DFT results

| formula | symmetry | case | theory | remark | result |
|---|---|---|---|---|---|
| ruthenium aluminide | Pm-3m | Hf randomly substituted for Al, concentration 24% on the aluminum sublattice, 11.8 per 100 sites overall, frozen ions, orientationally averaged | PBEsol + Kubo-Greenwood | - | residual electrical resistivity 41.7 micro-ohm cm; specific residual resistivity of the defects ρ_0/c 3.5 μΩ cm per % of sites |
| hydroxylated β-Ga2O3(010), with 5.8 terminal OH and 5.8 bridging OH per nm² | - | surface O atom (bonded to 2 Ga, and to Zr of the adsorbate; 1.7 Å below the adsorbate-free surface's top heavy atom) beside the adsorbed product of the step O-H* + ZrCl4 → O-ZrCl3* + HCl, coverage 0.73 per nm² | r²SCAN+rVV10 | the product may have lower forms | minimum O–Ga bond length 1.85 Å; longest O-Ga bond distance 1.94 Å; substrate–adsorbate bond distance d(O–Zr) 2.06 Å |
| Si(111) slab with H atoms on the remaining surface sites | - | band of the symmetric Si-H stretch of SiH3 bonded to Si (2 modes per cell) at the reacting site after the step Si2H6(g) → SiH3* + SiH3* (at two neighbouring top atoms (bare Si and bare Si)), in-plane cell area of 1.2 nm² | PBEsol | not checked against measurements; the product may have lower forms; rough, from few k-points | infrared intensity per cell, sum of the two in-plane polarizations 2.6 km/mol |
| molybdenum phosphide | P-6m2 | vacancy-mediated Be diffusion, substitutional on the Mo site, paired with V_Mo | r2SCAN | a structure wasn't relaxed in its final electronic state | QTAIM charge of Be in the ground-state configuration 1.57 e; magnetic moment of Be in the lowest-energy state 0 μ_B; relaxation volume Ω_rel of the lowest-energy state -1.2 Å3; shortest Be-P distance in the lowest-energy state 2.10 Å; shortest Be-Mo distance in the lowest-energy state 2.45 Å |